{"compound": "In-Ga-Zn oxide (amorphous, 3:1:1 metal atomic ratio)", "system": "In atom (bonded to 5 O; 3.87 Å from the defect) at an O vacancy with one H 2.8 Å away (charge -1; as H on metal; the missing O was bonded to 3 In and 1 Ga; the metals nearest to the vacant site are Ga at 1.4 Å, In at 2.0 Å, In at 2.5 Å, In at 3.6 Å and Ga at 3.9 Å)", "method": "LAK on r2SCAN geometries", "remark": "such values missed their lab check, which had only other elements; a learned potential made the glass; metals trap two of the electrons, and in HSE06 such forms are almost never as stable as charge +1", "quadrupole coupling constant C_Q of ¹¹⁵In [MHz]": 324}
{"compound": "In-Ga-Zn oxide (amorphous, 2:1:1 metal atomic ratio)", "system": "In atom (neighbours O at 2.17, 2.19, 2.20, 2.24 and 2.26 Å; H at 1.87 Å; nearest metal Ga at 3.15 Å; 1.87 Å from the defect) at an O vacancy with one H 2.2 Å away (charge -1; as H on metal; the missing O was bonded to 1 In and 2 Ga; the metals nearest to the vacant site are Ga at 1.0 Å, Ga at 1.8 Å, In at 2.7 Å, In at 3.0 Å and Zn at 3.4 Å)", "method": "LAK on r2SCAN geometries", "remark": "such values missed their lab check, which had only other elements; a learned potential made the glass; metals trap two of the electrons, and in HSE06 such forms are almost never as stable as charge +1", "quadrupole coupling constant C_Q of ¹¹⁵In [MHz]": -165, "quadrupolar asymmetry": 0.31}
{"compound": "amorphous InZnO_x (In/Zn = 1/3)", "system": "In atom (bonded to 5 O at 2.10 to 2.12 Å), quenched structure 5, no defects", "method": "HSE06 on r2SCAN geometries", "remark": "such values missed their lab check, which had only other elements; a learned potential made the glass", "quadrupole coupling constant C_Q of ¹¹⁵In [MHz]": 185}
{"compound": "In-Ga-Zn oxide (amorphous, 4:1:1 metal atomic ratio)", "system": "In atom (bonded to 6 O; to 5 O without the defect; 3.60 Å from the defect) at interstitial H (charge -1; as H on metal; nearest metals Zn at 1.7 Å, In at 1.9 Å, In at 3.1 Å, Zn at 3.2 Å and In at 3.2 Å)", "method": "LAK on r2SCAN geometries", "remark": "such values missed their lab check, which had only other elements; a learned potential made the glass; usually not the lowest form at this charge", "quadrupole coupling constant C_Q of ¹¹⁵In [MHz]": -196}
{"compound": "In-Ga-Zn oxide (amorphous, 2:1:3 metal atomic ratio)", "system": "In atom (bonded to 5 O and 1 H; to 6 O without the defect; 2.19 Å from the defect) at an O vacancy holding two H (charge 0; as two H on metals; the missing O was bonded to 1 Ga and 3 Zn; nearest metals Zn at 1.9 Å, Zn at 2.0 Å, Zn at 2.5 Å, Ga at 3.2 Å and Zn at 3.3 Å)", "method": "r2SCAN meta-GGA", "remark": "such values missed their lab check, which had only other elements; a learned potential made the glass", "quadrupole coupling constant C_Q of ¹¹⁵In [MHz]": -318, "quadrupolar asymmetry": 0.84}
{"compound": "amorphous InZnO_x (In/Zn = 5/1)", "system": "In atom (bonded to 6 O at 2.06 to 2.46 Å), quenched structure 5, no defects", "method": "HSE06 on r2SCAN geometries", "remark": "such values missed their lab check, which had only other elements; a learned potential made the glass", "quadrupole coupling constant C_Q of ¹¹⁵In [MHz]": 178}
{"compound": "amorphous In-Ga-Zn oxide (In:Ga:Zn = 1:1:2)", "system": "In atom (bonded to 6 O at 2.07 to 2.52 Å), defect-free, quenched sample 8", "method": "r2SCAN meta-GGA", "remark": "such values missed their lab check, which had only other elements; a learned potential made the glass", "quadrupole coupling constant C_Q of ¹¹⁵In [MHz]": 339, "quadrupolar asymmetry": 0.47}
{"compound": "In-Ga-Zn oxide (amorphous, 3:2:1 metal atomic ratio)", "system": "In atom (bonded to 5 O at 2.07 to 2.24 Å), quenched structure 7, no defects", "method": "r2SCAN meta-GGA", "remark": "such values missed their lab check, which had only other elements; a learned potential made the glass", "quadrupole coupling constant C_Q of ¹¹⁵In [MHz]": 348, "quadrupolar asymmetry": 0.83}